Compound & System & Functional & Result \\
\hline
supported cluster of 6 rhenium atoms on bare β-Mo$_{2}$N(001) & lowest heaped or upright form & PBEsol & minimum Re-Re interatomic distance in the cluster 2.44 Å; distance to the nearest surface N atom 2.01 Å; net Bader charge of the cluster -0.62 e; total Hirshfeld spin moment of the cluster 0.0 μ_B; adhesion energy relative to the free cluster frozen in its supported geometry (positive = bound) 20.31 eV \\
a 6-atom Re cluster on Rh(111) & lowest heaped or upright form & PBEsol & minimum Re-Re interatomic distance in the cluster 2.40 Å; distance to the nearest surface Rh atom 2.42 Å; net Bader charge of the cluster 1.27 e; total Hirshfeld spin moment of the cluster 0.0 μ_B; adhesion energy relative to the free cluster frozen in its supported geometry (positive = bound) 17.92 eV \\